{"formula": "Sr₂CaMgCu₄Sb₄", "sg": "C2/m, monoclinic", "xc": "BEEF-vdW", "calculated bandgap [eV]": 0.00}
{"formula": "epsilon-Cu₃Sn", "sg": "Pmmn, orthorhombic", "case": "+1.2% shear strain between [100] and [010]", "xc": "PBEsol", "calculated bandgap [eV]": 0.00, "observed": "unstrained Cu3Sn (phase not stated): band gap 0 eV (a metal, no gap)"}
{"formula": "ZrNi₂Ge", "sg": "P6₃/mmc, hexagonal", "case": "+2.4% biaxial strain in the (0001) plane", "xc": "r2SCAN+rVV10", "calculated bandgap [eV]": 0.00}
{"formula": "Rb4WO5", "sg": "I4", "xc": "MGGAC", "calculated bandgap [eV]": 3.73}
{"formula": "S", "sg": "P21/c", "case": "-2.4% biaxial strain in the (100) plane", "xc": "HSE06+D3(BJ)", "calculated bandgap [eV]": 3.26, "observed": "unstrained S (Fddd): band gap 2.65 eV (direct)"}
{"formula": "TiO2(B)", "sg": "C2/m", "case": "-1% uniaxial strain along [100]", "xc": "HSE06", "calculated bandgap [eV]": 4.33, "observed": "TiO2 (TiO2 (B), C2/m): band gap 3.0 eV (n-type)"}
{"formula": "CaNi₂AlSi", "sg": "I4̄m2, tetragonal", "case": "on the lattice of CaNi2AlGa", "xc": "BEEF-vdW", "calculated bandgap [eV]": 0.00}
{"formula": "CaPdSi", "sg": "P2₁/c, monoclinic", "xc": "PBEsol", "calculated bandgap [eV]": 0.00}